DFT results

Within r2SCAN+rVV10, Sc2SnPo4 (space group C2/m) is found to have a ⟨q_Bader⟩(Sc) of 1.61 e, a ⟨q_Bader⟩(Sn) of 0.61 e and a ⟨q_Bader⟩(Po) of -0.96 e.
Within r2SCAN shifted to the HSE06 gap + spin-orbit coupling, HfO12Tl2U3 (space group R-3m, no. 166) is found to have a direct absorption edge (α = 1 μm⁻¹) of 3.41 eV, a calculated onset–gap separation (E_onset − E_gap) of 0.29 eV, a direct absorption edge (α = 10 μm⁻¹) of 4.29 eV, a linear absorption coefficient (direct transitions, 589 nm) of 0.00 per μm and a maximum theoretical PV efficiency for a 0.5-micrometer-thick absorber (direct absorption only) of 1.6 %.
Within r2SCAN, Au3C6CdKN6 (space group P312, no. 149) is found to have an electron DOS mass m_de of 0.53 mₑ, a conduction-band effective DOS at 300 K of 9.8e+18 per cm³, an energy offset of the second conduction band from the first of 1.12 eV, an effective hole mass of 1.5 mₑ, a valence band DOS mass of 2.9 mₑ and an effective density of states in the valence band at 300 K of 1.2e+20 per cm³.
Within r2SCAN+rVV10, CoVSe4 (space group Cm) is found to have an ε_2^inter(0.5 eV) of 28, an ε_2^inter(0.75 eV) of 10, an ε_2^inter(1 eV) of 10, an ε_2^inter(1.25 eV) of 13, an ε_2^inter(1.5 eV) of 14 and an ε_2^inter(2 eV) of 16.